Simulation summary

| Crystal | Symmetry | System | Functional | Bader charge of the Nb atom (defect charge +2) [e] | Bader charge of the Nb atom (defect charge +1) [e] | Bader charge of the Nb atom (defect charge 0) [e] | Bader charge of the Nb atom (defect charge -1) [e] |
|---|---|---|---|---|---|---|---|
| YAG (Y3Al5O12) | Ia-3d | Nb on Y's site | r²SCAN | 2.88 | 2.50 | 2.06 | 1.67 |